[r2SCAN+rVV10] FSG (SiOF) with 7 at.% F (modeled as Si36F8O68), one triplet O2 molecule, lowest-energy site in one cell, centered 3 Å from the nearest atom of the pristine glass, shortest O–O contact 3.08 Å (remark: not checked against measurements; the glass is a bond-switching model; the search can miss sites where the gas takes an electron or reacts): solution energy (from the free gas, negative if bound) = -0.29 eV, zero-point correction to the solution energy = 0.02 eV
[PBEsol (partly with r2SCAN force constants) + T-matrix and Boltzmann transport] diamond (carbon), ruthenium on a lattice site (RuC), neutral, defect concentration 1 × 10²⁰ cm⁻³ (remark: the same calculation in r2SCAN missed its lab check; from a small supercell, whose images affect the defect strongly): mean phonon-defect scattering rate from the force-constant change alone (4 THz) = 0.16 ns⁻¹, mean phonon-defect scattering rate from the force-constant change alone (6 THz) = 0.85 ns⁻¹, mean phonon-defect scattering rate from the force-constant change alone (8 THz) = 3.0 ns⁻¹, mean phonon-defect scattering rate from the force-constant change alone (12 THz) = 50 ns⁻¹, mean phonon-defect scattering rate from the force-constant change alone (16 THz) = 150 ns⁻¹, mean phonon-defect scattering rate from the force-constant change alone (24 THz) = 88 ns⁻¹
[r2SCAN-D4//ωB97X-D3(BJ)] gas-phase dissociative electron attachment e⁻ + InMe(PH3) → In(PH3) + CH3⁻ (remark: not checked against measurements): thermochemical threshold energy at 0 K = 2.12 eV
[r2SCAN+rVV10] O on B's site beside an adatom of H in free-standing monolayer h-BN (remark: the same atoms are lower as another defect; the conduction band edge is a weakly bound state; such values missed their lab check): transition level below conduction band (+1/0) = 5.73 eV, transition level below conduction band (0/-1) = 1.74 eV
[PBE0-D3(BJ)] the gas-phase reaction Sn(iBu)Cl3 → SnCl3 + iBu: bond dissociation enthalpy at 298 K = 268.0 kJ/mol, reaction entropy at 298 K and 1 bar = 189 J/(mol K)
[r2SCAN + T-matrix and Boltzmann transport] corundum (alumina), arsenic atom occupying an aluminum lattice site (AsAl), defects of charge +2 at 1×10²⁰ cm⁻³, no scattering by free electrons or holes, mean over crystal directions (remark: this method missed its lab check on dopants that give free carriers; the defect's scattering is probably a little low): reduction of the lattice thermal conductivity at 300 K = 17 %, added thermal resistivity at 300 K = 5.3 m K/kW
[r²SCAN] cubic indium arsenide (F-43m), tensile loading in the [110] direction, uniaxial stress state: transverse strain (along [001], at 1% tensile strain) = -0.5 %, transverse strain (along [001], at 2.5% tensile strain) = -1.4 %, transverse strain (along [001], at 5% tensile strain) = -2.8 %, transverse strain (along [001], at 7.5% tensile strain) = -4.4 %, transverse strain (along [001], at 10% tensile strain) = -5.9 %, transverse strain (along [001], at 12.5% tensile strain) = -7.6 %
[HSE] oxygen vacancy in W(110)/a-HfO2/W(110) stack, amorphous HfO2 region, 7.4 Å away from the last atomic plane of the electrode at interface 1, bonded to 3×Hf, 8.8×10¹³ cm⁻² (remark: one site in one model; only metastable here): charge state at the electrode's Fermi level = 2 e, number of Bader electrons that the electrode gains from the defect = 0.70, shortest distance across the vacancy, Hf-Hf = 3.37 Å
[rev-vdW-DF2] surface reaction cyclo[CCCH2CH2CCHCHCH2](ads) → cyclo[CCCH2CHCCHCHCH2](ads) + H(ads) on Rh(211) (remark: this method missed its lab check): activation barrier from the adsorbed reactant = 0.61 eV
[r2SCAN+rVV10 on rescaled rev-vdW-DF2 geometries] Co/Si-terminated CoSi(100) slab with H substituted for one of its top-layer Si atoms, H sits at the side of the vacancy, whose formation is included (remark: the same calculation in rev-vdW-DF2 missed its lab check on pure metals; the slab may have a lower magnetic state; the clean slab may be magnetic; run without spin, though it may be magnetic): substitution energy (H taken from gaseous ½ H2, Si returned to solid Si) = 1.78 eV
[HSE] N_O in amorphous In-Ga-Zn-O (In:Ga:Zn = 1:2:1), mean over sites, Fermi level at the conduction band minimum, against ½N2 and ½O2 (remark: a learned potential made the glass; not checked against measurements, and a related check on crystals missed): formation energy (charge +1) = 5.59 eV, formation energy (charge -1) = 3.64 eV
[r2SCAN with HSE06 band edges] cubic yttrium oxide, gadolinium atom occupying an yttrium lattice site (GdY), 24d site, 6-fold O coordination, mean distance 2.28 Å (remark: a further charge may be stable): only stable charge = 0.00 e
[PBE0-D3(BJ)//ωB97X-D3(BJ)] gas-phase dissociative ionization e⁻ + InH2(hmds) → InH(hmds)⁺ + H + 2 e⁻, hmds: bis(trimethylsilyl)amido (remark: not checked against measurements): thermochemical threshold energy at 0 K = 8.71 eV
[r2SCAN on r2SCAN+rVV10 geometries] β-Si3N4(0001) with 6.0 NH2 and 6.0 NH per nm², Hf atom (in C3H12HfN3; bonded to 3 N, and to 2 N of the surface) of the adsorbed product of the step N-Hf(NH2)(NEtMe)2* + NH3 → N-Hf(NH2)2(NEtMe)* + HNEtMe (earlier: Hf(NEtMe)4 binds at N-H and loses NEtMe as HNEtMe, then NH3 replaces the grafted group's NEtMe with NH2, releasing HNEtMe), coverage 0.67 per nm² (remark: the product may have lower forms): Bader charge of Hf (ground state) = 2.43 e, Bader charge of Hf (with the core hole, counting its charge) = 2.45 e, adsorbate's gain of Bader electrons with the core hole (which overstates the charge transfer) = 0.36
[r²SCAN] amorphous InGaZnO_x (In/Ga/Zn molar ratio 1/3/2), Zn atom (bonded to 5 O; 3.72 Å from the defect) at interstitial H (charge -1; as H on metal; nearest metals Zn at 1.6 Å, Ga at 1.8 Å, Zn at 2.8 Å, Zn at 2.9 Å and Ga at 2.9 Å) (remark: not checked against measurements; a learned potential made the glass; usually not the lowest form at this charge; without the cell's charged background, about 0.2 eV higher per unit of positive charge; with the core hole its sign may differ): initial-state Zn 1s binding-energy shift (relative to its element's mean in the defect-free film) = -0.05 eV, initial-state Zn 1s binding-energy shift (relative to the same atom without the defect) = 0.10 eV
[harmonic transition-state theory on r2SCAN+rVV10//rev-vdW-DF2] the reaction COH* → CO* + H* on Si-terminated C49-TiSi2(021) (axes a < c < b) (remark: the same calculation in rev-vdW-DF2 missed its lab check on barriers): log10 of the forward rate constant in s⁻¹ (200 °C) = 5.5, log10 of the forward rate constant in s⁻¹ (300 °C) = 6.7, log10 of the forward rate constant in s⁻¹ (400 °C) = 7.5, log10 of the backward rate constant in s⁻¹ (300 °C, per site at unit coverages) = 0.2
[r2SCAN-D4//ωB97X-D3(BJ)] gas-phase HfCl3(OAc) fragmentation yielding HfCl3 and OAc (remark: not checked against measurements): bond dissociation energy at 0 K = 5.35 eV
[LAK on r2SCAN geometries] amorphous InGaZnO_x (In/Ga/Zn molar ratio 1/3/6), In atom (with a share of the trapped electrons; neighbours O at 2.09, 2.18, 2.32, 2.57 and 2.61 Å; nearest metal Zn at 2.78 Å; 1.91 Å from the defect) at an O vacancy (charge 0; the missing O was bonded to 1 In and 2 Zn; nearest metals Zn at 1.6 Å, Zn at 1.7 Å, In at 1.9 Å, Zn at 3.0 Å and Zn at 3.0 Å) (remark: such values missed their lab check, which had only other elements; a learned potential made the glass): quadrupole coupling C_Q of ¹¹⁵In = -322 MHz, field-gradient asymmetry η = 0.41
[r²SCAN] a-InGaZnO4 at a low density of 4.75 g/cm³, In atom (neighbours O at 2.07, 2.09, 2.09, 2.11 and 2.26 Å; nearest metal Ga at 3.34 Å; 2.65 Å from the defect) at interstitial H (charge +1; as a hydroxyl; nearest metals In at 2.5 Å, In at 2.5 Å, Zn at 2.6 Å, In at 2.7 Å and In at 2.7 Å) (remark: not checked against measurements; a learned potential made the glass; without the cell's charged background, about 0.2 eV higher per unit of positive charge; with the core hole its sign may differ): initial-state In 1s binding-energy shift (relative to its element's mean in the defect-free film) = 0.14 eV, initial-state In 1s binding-energy shift (relative to the same atom without the defect) = 0.57 eV
[r2SCAN with semicore states] non-crystalline In2O3, O atom (bonded to 4 In at 2.08 to 2.36 Å), defect-free, melt-quenched sample 2 (remark: such values missed their lab check; a learned potential made the glass): quadrupole coupling C_Q of ¹⁷O = 2.49 MHz
[rev-vdW-DF2] clean Cu(111), ordered monolayer of the carboxylic acid C11H5F17O2 (R-COOH → RCOO* + ½ H2, R = 1H,1H,2H,2H-perfluorodecyl), Γ = 2.6 molecules nm⁻², 1/cell (remark: this kind of calculation missed its lab check; such tilts were far too large): tilt of the tails from the surface normal = 50 degrees
[transition-state theory on optB88-vdW//r2SCAN+rVV10] methylated amorphous SiO2 with 2.8 Si-CH3/nm² and 1.4 OH/nm² (model of SiOCH), Ge2H6 adsorbed, supercell area of 1.45 nm² (remark: not checked against measurements; one patch of a glass that a learned potential made; the slab may have a lower form): Arrhenius activation energy of molecular desorption (250 °C) = 0.50 eV, log10 of the rate constant of molecular desorption in s⁻¹ (150 °C) = 9.7, log10 of the rate constant of molecular desorption in s⁻¹ (250 °C) = 10.9, log10 of the rate constant of molecular desorption in s⁻¹ (350 °C) = 11.7, log10 of the rate constant of molecular desorption in s⁻¹ (450 °C) = 12.2
[ωB97M-V//ωB97X-D3(BJ)] gas-phase ion-pair formation e⁻ + Si(allyl)F3 → SiF3⁻ + allyl⁺ + e⁻ (remark: not checked against measurements): thermochemical threshold energy at 0 K = 9.14 eV
[HSE06+rVV10 on r2SCAN+rVV10 geometries] Nb/1T-PtS2 monolayer with one upper-face S monovacancy (one Nb atom, no substrate) (remark: the same calculation in r2SCAN+rVV10 missed its lab check): energy relative to the free atom (at the transition state for passing through) = -4.73 eV
[harmonic transition-state theory on rev-vdW-DF2] dissociation of adsorbed RuO2 into adsorbed RuO and O on C-precovered Ru(0001) (3.9 C atoms per nm²), A = 1.02 nm² (remark: this method missed its lab check on clean surfaces' barriers; the search may have missed a lower arrangement of the layer; any barrier to entering the layer is left out): log10 of the reaction probability per collision from the gas (300 °C, if the layer doesn't block it) = 0.0
[LC-ωPBE-D3(BJ)/SMD//B3LYP-D4] Si–O bond cleavage in Si(OSiH3)(OH)2-OSiH3 (a cluster model of SiO2) by NH2O⁻ in aqueous solution, with 3 extra explicit water molecules and 1 M etchant, via an associative route (remark: this method missed its lab check): Gibbs energy barrier at 25 °C (largest rise from the reactants or any minimum reached first) = 64.8 kJ/mol, log10 of the Eyring rate per bond in s⁻¹ (25 °C, 1 mol/L of etchant) = 1.4
[binary-encounter-Bethe (BEB) theory on Hartree-Fock orbitals with an ωB97M-V threshold] gaseous CHClI2, name: chlorodiiodomethane (remark: not checked against measurements): peak total electron-impact ionization cross section = 15.3 Å², electron energy at the peak of the ionization cross section = 60 eV
[LC-ωPBE-D3(BJ)/SMD//B3LYP-D4] aqueous-phase Si–O bond scission in the SiO2 cluster model Si(OH)3-OSiH3 by HF in the presence of HCl, reactants plus 3 explicit H2O, preformed etchant complex conc. 1 M, associative mechanism (remark: this method missed its lab check; in ωB97M-V/SMD it lies below a neighboring minimum, so is no barrier from that side): Gibbs energy of the third transition state relative to the separated reactants (Si-O breaks, 25 °C) = 39.4 kJ/mol
[r2SCAN on PBEsol geometries] cubic aluminum (Fm-3m), antimony replacing aluminum at the pure edge (1/2)⟨110⟩ dislocation, 1/2⟨110⟩(111) slip system, dislocation line along ⟨112⟩, one defect every 9.8 Å along the dislocation (remark: this method missed its lab check): binding energy to the dislocation (positive if they attract) = 0.64 eV
[HSE06-D3(BJ) on r2SCAN+rVV10 geometries] antiparallel bilayer SnS2 halfway between the AbC AcB and AbC BaC stackings, 1 GPa pressure applied perpendicular to the layers, first letter is the lowest site, anion sites in capitals (remark: not checked against measurements; sensitive to the layer spacing, which this method didn't relax): energy (enthalpy) relative to AbC AcB stacking = 33.41 meV per unit cell
[LDA on r2SCAN+rVV10 geometries] 180° domain wall parallel to (11-20) in CuBr (wurtzite, P6_3mc), armchair inversion domain boundary (remark: not checked against measurements; a lower form on the path isn't counted): wall energy = -9.4 mJ/m², barrier for the whole wall to move one step = 60.8 mJ/m²
[r²SCAN] hexagonal titanium aluminum nitride Ti2AlN (P63/mmc), vacancy-mediated tungsten diffusion, occupying the Al lattice site, associated with a missing Al atom (remark: not checked against measurements; activation energies built on it missed their lab check): migration barrier (within the (001) plane) = 1.24 eV, top of the highest hop in which the guest moves (above the lowest guest-vacancy pair) = 1.24 eV